| formula | space group | method | minimum Cu–Cd interatomic distance [Å] | minimum Sm–Cu interatomic distance [Å] |
|---|---|---|---|---|
| SmCuCd | P-62m | DFT (r2SCAN) | 2.71 | 3.01 |